Computed values

Rh_Zn in ordered Mg₀.₅Zn₀.₅O (#26) (an ordered alloy) was studied in DD-RSH-CAM, where its nearest-neighbour Rh–O distance, charge state 0 equals 2.12 Å, its magnitude of the Rh displacement from its lattice site for defect charge 0 equals 0.03 Å, its nearest-neighbour Rh–O distance, charge state -1 equals 2.19 Å and its magnitude of the Rh displacement from its lattice site for defect charge -1 equals 0.21 Å.